GLLB-SC run on SrAl4S7 in C2/c, No. 15, ε_[010] = +2%, uniaxial finished: calculated energy gap = 5.1 eV